First-principles data

When initially bare TiN(100) after substitution of 5.6 N per nm², each by 3 Cl (0.71 nm² cell) is calculated with r²SCAN+rVV10 (remark: a rebuilt layer, which a real surface needn't reach; from a provisional projection), the pre-modification mean ICOHP of the back bonds to N that survive, at surface Ti that becomes bonded to 1 added Cl is -3.21 eV and the average Ti-N back-bond ICOHP after surface modification (unbroken bonds, surface Ti with 1 added Cl) is -3.37 eV.